Calculated properties

[MACE-MPA-0 (machine-learned potential)] ordered Hf₀.₂₅Zr₀.₇₅O₂ [C2/c, #15]: ΔE_f = -3.5 eV atom⁻¹
[DFT-r2SCAN] CuIn2SnO6 [P-6m2] (remark: doubtful: it includes the strain energy of another functional's geometry): ΔE_f = -1.5 eV atom⁻¹
[SevenNet-0 (machine-learned potential)] Pb₂AlLiO₆ [Pmm2, #25]: ΔE_f = -1.3 eV atom⁻¹
[DFT-PBE] ordered ScIn₀.₅Al₀.₅O₃ [R3, #146]: ΔE_f = -2.8 eV atom⁻¹
[DFT-PBE] Al₂Ni₄NbTi [P4/mmm, #123]: ΔE_f = -0.5 eV atom⁻¹
[SevenNet-0+D3(BJ) (machine-learned potential)] MgBaTe₂O₇ [Ama2, #40]: ΔE_f = -1.9 eV atom⁻¹
[DFT (LDA)] indium(II) selenide (InSe) [P6₃/mmc, #194] (remark: doubtful: it includes the strain energy of another functional's geometry): ΔE_f = -0.4 eV atom⁻¹ [experiment: InSe (phase not stated): formation enthalpy -118 kJ/mol, or -0.6115 eV/atom (298.15 K)]
[SevenNet-l3i5 (machine-learned potential)] TaGeSi [P4/mmm, #123]: ΔE_f = -0.2 eV atom⁻¹